Calculations on a free-standing 2D crystal of GeSbTe (space group Pnna, orthorhombic) (2 layers) with rVV10 yield an ionization potential of 5.04 eV.
Calculations on BiTeS(010) (space group C2/m, monoclinic) (4.3 Å film) with r2SCAN yield an ionization potential of 4.65 eV.
Calculations on a free-standing 2D crystal of Mo3S2SeTe3 (space group Cm, monoclinic) (2 layers) with LDA (remark: doubtful) yield an ionization potential of 5.41 eV.
Calculations on CaMnF6(100) (space group C2/m, monoclinic) (11.7 Å film) with HSEsol yield an ionization potential of 10.55 eV.
With rVV10, we obtain for a free-standing 2D crystal of Na2ZrCl6 (space group R-3, rhombohedral) (2 layers) an ionization potential of 8.19 eV.
Calculations on the (100) surface of LiBaGaP2 (space group C2/m) (21.6 Å film) with HSE12 yield an ionization potential of 3.79 eV.
With HSE12s, we obtain for an As substitutional on O (1-fold site) in a sheet of ZrW2O8 (1 in 24) (remark: doubtful) an ionization potential of 7.14 eV.
With PBEsol, we obtain for the (001) surface of orthorhombic CaTiO3 (space group Pnma) (5.3 Å film) an ionization potential of 6.06 eV.